First-principles data

compound; space group; functional; DOS near E_F (about ±0.2 eV) [states/eV per atom]; average band velocity magnitude at E_F [10⁵ m/s]
HfNbN2; P-6m2; WC; 0.337; 4.700